Simulation summary

The reaction Ru(PhEt)(Et-chd·H)* + H2 → RuH(PhEt)* + Et-chd·H2 on hydroxylated monoclinic ZrO2(-111), with 4.5 bridging OH per nm², carrying the product of O-H* + Ru(PhEt)(Et-chd) → O-Ru(PhEt)(Et-chd·H)* (1.33 nm² surface unit cell, gas-phase pressure of 10 Pa) was studied in transition-state theory on optB88-vdW//r2SCAN+rVV10 (remark: not checked against measurements; a lower path may exist; its electronic state is in doubt; the saddle may be that of another motion; with estimated vibrations), where its Arrhenius activation energy at 250 °C, relative to the adsorbed state equals 1.41 eV, its log k (base 10, k in s⁻¹) for the surface reaction from the adsorbed state at 250 °C equals 0.4, its log10 kr (reverse reaction, kr in s⁻¹) at 250 °C equals -1.0 and its base-10 logarithm of the reactive sticking coefficient, 250 °C equals -12.2.

Within transition-state theory on r2SCAN+rVV10, the reaction Ru(EtCp)2 → C14H17Ru* + H* (by C-H scission; Ru(EtCp)2 = bis(ethylcyclopentadienyl)ruthenium) at a full inhibitor layer of (dimethylamino)trimethylsilane (bound by SiMe3(NMe2) → SiC5H14N* + ½ H2; 2.0 per nm²), less one molecule per cell, on clean Cu(100) surface (1.01 nm² surface unit cell, gas-phase pressure of 10 Pa) (remark: not checked against measurements; crowded by its periodic images; with estimated vibrations) is found to have an Arrhenius activation energy at 250 °C, relative to the adsorbed state of 0.92 eV, a log₁₀ of the Arrhenius prefactor for the surface reaction starting from the adsorbed state, in s⁻¹, at 250 °C of 13.7 and a log k (base 10, k in s⁻¹) for the surface reaction from the adsorbed state at 250 °C of 4.8.

The reaction Mo(PhEt)* + H2 → Mo(H2)* + PhEt (with the co-reactant's H-H bond parted) on AlN(0001), with NH2 on three in four of the top Al atoms and NH3 on the rest, carrying the product of Mo(PhEt)2 → Mo(PhEt)* + PhEt (1.00 nm² cell, gas at 10 Pa) was studied in transition-state theory on HSE06-D3(BJ)//r2SCAN+rVV10 (remark: not checked against measurements; a lower path may exist; from a constrained structure, not a true saddle; its electronic state is in doubt; the polar slab has an unscreened field; the precursor's own reaction is doubtful; with estimated vibrations), where its Arrhenius activation energy at 250 °C, relative to the adsorbed state equals 0.59 eV, its log k (base 10, k in s⁻¹) for the surface reaction from the adsorbed state at 250 °C equals 6.0 and its base-10 logarithm of the reactive sticking coefficient, 250 °C equals -10.2.

Within transition-state theory on optB88-vdW//r2SCAN+rVV10, the reaction O-H* + ZrCp(NMe2)3 → O-Zr(C5H5)(NMe2)2* + HNMe2 (ZrCp(NMe2)3 = (cyclopentadienyl)tris(dimethylamido)zirconium) at a full inhibitor layer of (dimethylamino)trimethylsilane (bound by SiMe3(NMe2) + H* → SiC3H9* + C2H7N; 2.8 per nm²), less one molecule per cell, on amorphous SiO2 with 4.1 OH/nm² (1.45 nm² surface unit cell, gas-phase pressure of 10 Pa) (remark: not checked against measurements; an unconfirmed saddle; one patch of a glass that a learned potential made; the slab has a lower form; with estimated vibrations) is found to have an Arrhenius activation energy at 250 °C, relative to the adsorbed state of 0.12 eV, a log k (base 10, k in s⁻¹) for the surface reaction from the adsorbed state at 250 °C of 10.5, a log10 kr (reverse reaction, kr in s⁻¹) at 250 °C of 10.5 and a base-10 logarithm of the reactive sticking coefficient, 250 °C of -0.1.

Within transition-state theory on optB88-vdW//r2SCAN+rVV10, the reaction SiMe3(NMe2) → C5H14NSi* + H* (by C-H scission, on the surface's metal atoms; SiMe3(NMe2) = (dimethylamino)trimethylsilane) on bare β-Mo2N(001) (1.44 nm² surface unit cell, gas-phase pressure of 10 Pa) (remark: r2SCAN+rVV10 missed its lab check on sticking probabilities; its electronic state is in doubt; r2SCAN+rVV10's magnetism here may be an artefact; the slab has a lower form) is found to have an Arrhenius activation energy at 250 °C, relative to the adsorbed state of 0.48 eV, a log k (base 10, k in s⁻¹) for the surface reaction from the adsorbed state at 250 °C of 7.7, a log10 kr (reverse reaction, kr in s⁻¹) at 250 °C of 3.3 and a base-10 logarithm of the reactive sticking coefficient, 250 °C of 0.0.

Within transition-state theory on rev-vdW-DF2//r2SCAN+rVV10, the reaction SiMe2(nOct)(NMe2) → C12H28NSi* + H* (by C-H scission, on the surface's metal atoms; SiMe2(nOct)(NMe2) = (dimethylamino)dimethyl(octyl)silane) on bare TiN(100) (1.78 nm² cell, gas at 10 Pa) (remark: this method missed its lab check on sticking probabilities; crowded by its periodic images; with estimated vibrations) is found to have an Arrhenius activation energy at 250 °C, relative to the adsorbed state of 1.64 eV, a log k (base 10, k in s⁻¹) for the surface reaction from the adsorbed state at 250 °C of -2.9, a log10 kr (reverse reaction, kr in s⁻¹) at 250 °C of 3.4 and a base-10 logarithm of the reactive sticking coefficient, 250 °C of -10.1.

Within transition-state theory on optB88-vdW//r2SCAN+rVV10, the reaction AlMe3 → AlMe2* + Me* (AlMe3 = trimethylaluminium) at a full inhibitor layer of aniline (bound by aniline → C6H6N* + ½ H2; 2.7 per nm²), less one molecule per cell, on bare W(110) (1.48 nm² cell, gas at 10 Pa) (remark: not checked against measurements; with estimated vibrations) is found to have an Arrhenius activation energy at 250 °C, relative to the adsorbed state of 0.15 eV, a log k (base 10, k in s⁻¹) for the surface reaction from the adsorbed state at 250 °C of 11.7, a log10 kr (reverse reaction, kr in s⁻¹) at 250 °C of 10.6 and a log10 of the forward rate per site in s⁻¹ at 250 °C, ignoring the reverse reaction of 4.4.

Within transition-state theory on rev-vdW-DF2//r2SCAN+rVV10, the reaction MoF6 → MoF5* + F* on Mo(110)-(2×1)-O (0.5 ML, threefold hollow sites) (1.12 nm² surface unit cell, gas-phase pressure of 10 Pa) (remark: this method missed its lab check on sticking probabilities; from a constrained structure, not a true saddle; includes a rearrangement of the surface; its electronic state is in doubt; with estimated vibrations) is found to have an Arrhenius activation energy at 250 °C, relative to the adsorbed state of 0.55 eV, a log k (base 10, k in s⁻¹) for the surface reaction from the adsorbed state at 250 °C of 8.1 and a log10 of the forward rate per site in s⁻¹ at 250 °C, ignoring the reverse reaction of 4.2.

Within transition-state theory on optB88-vdW//r2SCAN+rVV10, the reaction [C8H17O3P]H* + HfCp(NMe2)3 → [C8H17O3P]Hf(C5H5)(NMe2)2* + HNMe2 (HfCp(NMe2)3 = (cyclopentadienyl)tris(dimethylamido)hafnium) at a full inhibitor layer of octylphosphonic acid (bound by OctPO3H2 → PC8H18O3* + ½ H2; 5.7 per nm²), less one molecule per cell, on clean Ru(0001) surface (1.57 nm² surface unit cell, gas-phase pressure of 10 Pa) (remark: not checked against measurements; from a constrained structure, not a true saddle; the reference layer relaxed to a lower form; with estimated vibrations) is found to have an Arrhenius activation energy at 250 °C, relative to the adsorbed state of 6.98 eV, a log k (base 10, k in s⁻¹) for the surface reaction from the adsorbed state at 250 °C of -58.9 and a base-10 logarithm of the reactive sticking coefficient, 250 °C of -69.4.

The reaction O-H* + ZrCp(NMe2)3 → O-Zr(C5H5)(NMe2)2* + HNMe2 (ZrCp(NMe2)3 = (cyclopentadienyl)tris(dimethylamido)zirconium) at a full inhibitor layer of (dimethylamino)trimethylsilane (bound by SiMe3(NMe2) + H* → SiC3H9* + C2H7N; 2.5 per nm²) on amorphous HfO2 with 6.7 OH/nm² (1.19 nm² surface unit cell, gas-phase pressure of 10 Pa) was studied in transition-state theory on ωB97M-V//r2SCAN+rVV10 (remark: not checked against measurements; a surface atom is drawn up, over an unknown barrier; an unconfirmed saddle; one patch of a glass that a learned potential made; with estimated vibrations), where its Arrhenius activation energy at 250 °C, relative to the adsorbed state equals 2.08 eV, its log k (base 10, k in s⁻¹) for the surface reaction from the adsorbed state at 250 °C equals -10.3, its log10 kr (reverse reaction, kr in s⁻¹) at 250 °C equals 3.3 and its base-10 logarithm of the reactive sticking coefficient, 250 °C equals -21.5.

Within transition-state theory on HSE06-D3(BJ)//r2SCAN+rVV10, the reaction O-H* + MoO2(acac)2 → O-MoO2(acac)* + Hacac (MoO2(acac)2 = bis(acetylacetonato)dioxomolybdenum) at a full inhibitor layer of bis(dimethylamino)dimethylsilane (bound by SiMe2(NMe2)2 + H* → SiC4H12N* + C2H7N; 1.8 per nm²) on amorphous Al2O3 with 7.2 OH per nm² (1.11 nm² cell, gas at 10 Pa) (remark: not checked against measurements; a higher saddle may lie on the way; an unconfirmed saddle; crowded by its periodic images; one patch of a glass that a learned potential made; the slab has a lower form; with estimated vibrations) is found to have an Arrhenius activation energy at 250 °C, relative to the adsorbed state of 0.86 eV and a log k (base 10, k in s⁻¹) for the surface reaction from the adsorbed state at 250 °C of 1.7.

Within transition-state theory on rev-vdW-DF2//r2SCAN+rVV10, the reaction [C2H5O]* + MoCl5 → Cl* + [C2H5O]MoCl4 at a full inhibitor layer of ethanol (bound by EtOH + OH* → C2H5O* + H2O; 4.7 per nm²), less one molecule per cell, on amorphous Ta2O5 with 4.7 OH/nm² (1.27 nm² surface unit cell, gas-phase pressure of 10 Pa) (remark: not checked against measurements; from a constrained structure, not a true saddle; one patch of a glass that a learned potential made; the slab has a lower form; the top may be a constrained point on the way into the layer; with estimated vibrations) is found to have an Arrhenius activation energy at 400 °C, relative to the adsorbed state of 0.79 eV and a log k (base 10, k in s⁻¹) for the surface reaction from the adsorbed state at 400 °C of 6.0.

The reaction Ru(cymene)(chd·H)* + H2 → RuH(cymene)* + chd·H2 on β-Si3N4(0001) with 6.0 OH and 6.0 NH per nm², carrying the product of O-H* + Ru(cymene)(chd) → O-Ru(cymene)(chd·H)* (1.50 nm² cell, gas at 10 Pa) was studied in transition-state theory on rev-vdW-DF2//r2SCAN+rVV10 (remark: not checked against measurements; a lower path may exist; the saddle may be that of another motion; the slab has a lower form), where its Arrhenius activation energy at 250 °C, relative to the adsorbed state equals 0.68 eV, its log k (base 10, k in s⁻¹) for the surface reaction from the adsorbed state at 250 °C equals 6.7, its log10 kr (reverse reaction, kr in s⁻¹) at 250 °C equals 6.3 and its base-10 logarithm of the reactive sticking coefficient, 250 °C equals -6.5.

The reaction HfCl4 → HfCl3* + Cl* at a full inhibitor layer of aniline (bound by aniline + OH* → C6H6N* + H2O; 4.9 per nm²), less one molecule per cell, on hydroxylated wurtzite ZnO(0001), with 5.6 bridging OH per nm² (1.44 nm² cell, gas at 10 Pa) was studied in transition-state theory on rev-vdW-DF2//r2SCAN+rVV10 (remark: not checked against measurements; from a constrained structure, not a true saddle; the polar slab has an unscreened field; the top may be a constrained point on the way into the layer; with estimated vibrations), where its Arrhenius activation energy at 250 °C, relative to the adsorbed state equals 1.15 eV, its log k (base 10, k in s⁻¹) for the surface reaction from the adsorbed state at 250 °C equals 0.5 and its base-10 logarithm of the reactive sticking coefficient, 250 °C equals -12.4.

The reaction O-H* + Mo(NtBu)2(NMe2)2 → O-Mo(NtBu)2(NMe2)* + HNMe2 (Mo(NtBu)2(NMe2)2 = bis(tert-butylimido)bis(dimethylamido)molybdenum) on OH-terminated wz-CoO(0001), 5.7 bridge-bonded OH per nm², a model for cobalt's native oxide (1.40 nm² surface unit cell, gas-phase pressure of 10 Pa) was studied in transition-state theory on optB88-vdW//r2SCAN+rVV10 (remark: r2SCAN+rVV10 missed its lab check on sticking probabilities; this method nearly closes the oxide's gap), where its Arrhenius activation energy at 250 °C, relative to the adsorbed state equals 0.14 eV, its log k (base 10, k in s⁻¹) for the surface reaction from the adsorbed state at 250 °C equals 11.6, its log10 kr (reverse reaction, kr in s⁻¹) at 250 °C equals 4.8 and its base-10 logarithm of the reactive sticking coefficient, 250 °C equals 0.0.

Within transition-state theory on ωB97M-V//r2SCAN+rVV10, the reaction C4H10O3P* + H2 → BuPO3H2 + H* at a full inhibitor layer of butylphosphonic acid (bound by BuPO3H2 + OH* → PC4H10O3* + H2O; 3.4 per nm²) on amorphous MoO3 slab with a surface OH density of 4.1 per nm², modeling the native oxide on molybdenum (1.46 nm² surface unit cell, gas-phase pressure of 10 Pa) (remark: r2SCAN+rVV10 missed its lab check on layers' densities and losses; an upper limit; from a constrained structure, not a true saddle; one patch of a glass that a learned potential made; the reference surface relaxed to a lower form; with estimated vibrations) is found to have an Arrhenius activation energy at 250 °C, relative to the adsorbed state of 1.82 eV, a log k (base 10, k in s⁻¹) for the surface reaction from the adsorbed state at 250 °C of -5.9 and a base-10 logarithm of the reactive sticking coefficient, 250 °C of -18.6.

The reaction Ru(tmm)(CO)3 → C7H5O3Ru* + H* (by C-H scission; Ru(tmm)(CO)3 = tricarbonyl(trimethylenemethane)ruthenium) at a full inhibitor layer of 3-hexyne (bound by hexyne → C6H9* + ½ H2; 3.0 per nm²) on bare Pt(111) (1.67 nm² cell, gas at 10 Pa) was studied in transition-state theory on rev-vdW-DF2//r2SCAN+rVV10 (remark: not checked against measurements; an unconfirmed saddle; with estimated vibrations), where its Arrhenius activation energy at 250 °C, relative to the adsorbed state equals 2.78 eV, its log k (base 10, k in s⁻¹) for the surface reaction from the adsorbed state at 250 °C equals -15.0, its log10 kr (reverse reaction, kr in s⁻¹) at 250 °C equals 6.8 and its base-10 logarithm of the reactive sticking coefficient, 250 °C equals -28.4.

The reaction O-H* + HfCl4 → O-HfCl3* + HCl at a full inhibitor layer of trimethoxy(propyl)silane (bound by Si(nPr)(OMe)3 + H* → SiC5H13O2* + CH4O; 2.0 per nm²), less one molecule per cell, on amorphous WO3 with an OH density of 4.1 nm⁻², as a model of native W oxide (1.46 nm² surface unit cell, gas-phase pressure of 10 Pa) was studied in transition-state theory on optB88-vdW//r2SCAN+rVV10 (remark: not checked against measurements; an unconfirmed saddle; one patch of a glass that a learned potential made; with estimated vibrations), where its Arrhenius activation energy at 250 °C, relative to the adsorbed state equals 1.30 eV, its log k (base 10, k in s⁻¹) for the surface reaction from the adsorbed state at 250 °C equals 0.6 and its base-10 logarithm of the reactive sticking coefficient, 250 °C equals -1.8.

Within transition-state theory on optB88-vdW//r2SCAN+rVV10, the reaction O-[C3H9Si]* + HfCl4 → O-HfCl3* + [C3H9Si]Cl at a full inhibitor layer of (dimethylamino)trimethylsilane (bound by SiMe3(NMe2) + H* → SiC3H9* + C2H7N; 3.3 per nm²) on Si0.5Ge0.5(100), with OH on each dimer's Si and H on its Ge, on alternate sides of the row (1.22 nm² cell, gas at 10 Pa) (remark: not checked against measurements; a higher saddle may lie on the way; one random arrangement of the alloy; with estimated vibrations) is found to have an Arrhenius activation energy at 250 °C, relative to the adsorbed state of 2.66 eV, a log k (base 10, k in s⁻¹) for the surface reaction from the adsorbed state at 250 °C of -13.4, a log10 kr (reverse reaction, kr in s⁻¹) at 250 °C of 8.0 and a base-10 logarithm of the reactive sticking coefficient, 250 °C of -26.4.

The reaction MoOCl4 → MoCl4* + O* on bare NiAl(110) (0.92 nm² cell, gas at 10 Pa) was studied in transition-state theory on r2SCAN+rVV10 (remark: this method missed its lab check on sticking probabilities; a higher saddle may lie on the way), where its Arrhenius activation energy at 250 °C, relative to the adsorbed state equals 0.25 eV, its log₁₀ of the Arrhenius prefactor for the surface reaction starting from the adsorbed state, in s⁻¹, at 250 °C equals 12.5, its log k (base 10, k in s⁻¹) for the surface reaction from the adsorbed state at 250 °C equals 10.0, its log10 kr (reverse reaction, kr in s⁻¹) at 250 °C equals 6.5 and its log10 of the forward rate per site in s⁻¹ at 250 °C, ignoring the reverse reaction equals 4.2.

The reaction Co(C5H5)* + H2 → CoH* + CpH on Cu2O(100) with 5.6 bridging OH per nm² (a model of copper's native oxide), carrying the product of O-H* + CoCp2 → O-Co(C5H5)* + CpH (1.43 nm² surface unit cell, gas-phase pressure of 10 Pa) was studied in transition-state theory on optB88-vdW//r2SCAN+rVV10 (remark: not checked against measurements; a bond of the adsorbed molecule is much longer than in the gas; a spin crossing wasn't calculated; the precursor's own reaction is doubtful), where its Arrhenius activation energy at 250 °C, relative to the adsorbed state equals 0.59 eV and its log k (base 10, k in s⁻¹) for the surface reaction from the adsorbed state at 250 °C equals 7.0.